{"compound": "Zn3MgO4", "space_group": "P3m1", "system": "biaxially strained by -1.2% in the (11-20) plane", "method": "rigid-ion Morse (force field)", "ΔE vs. the undeformed cell [meV/atom]": 1.412, "mean biaxial stress (tension positive) [GPa]": -1.540}
{"compound": "gray selenium (Se)", "system": "ε_[11-20] = +0.8%, uniaxial", "method": "PBE+D3(BJ)", "ΔE vs. the undeformed cell [meV/atom]": 0.074, "uniaxial stress (tension positive) [GPa]": 0.174}
{"compound": "SnSiO4", "space_group": "C2", "system": "+1.6% uniaxial deformation along [010], cell otherwise fixed", "method": "LDA", "ΔE vs. the undeformed cell [meV/atom]": 0.559, "uniaxial stress (tension positive) [GPa]": 0.706}
{"compound": "CrFe3O6", "space_group": "R3", "system": "+2% biaxial strain in the (0001) plane", "method": "rigid-ion Morse (force field)", "ΔE vs. the undeformed cell [meV/atom]": 9.368, "mean biaxial stress (tension positive) [GPa]": 7.703}